Computed values

DFT (r2SCAN) predicts that dissolved In in cubic HfC (hafnium carbide) (space group Fm-3m, #225) (chemical potentials bounded by the elemental phases or spontaneous vacancy formation, competing compounds not considered) (remark: this method missed its lab check; this route is in doubt) has an activation energy for Hf-vacancy-mediated diffusion at equilibrium under Hf-rich conditions, referenced to the most stable site of 11.93 eV and an equilibrium activation energy Q for diffusion via Hf vacancies in the C-rich limit, measured from its lowest-energy site of 10.45 eV. optB86b-vdW on r2SCAN geometries gives dissolved Nb in HfN (space group Fm-3m) (rich limits set by the pure elements or spontaneous vacancies, ignoring other compounds) (remark: the same calculation in r2SCAN missed its lab check) an activation energy for Hf-vacancy-mediated diffusion at equilibrium under Hf-rich conditions, referenced to the most stable site of 6.22 eV and an equilibrium activation energy Q for diffusion via Hf vacancies in the N-rich limit, measured from its lowest-energy site of 4.56 eV.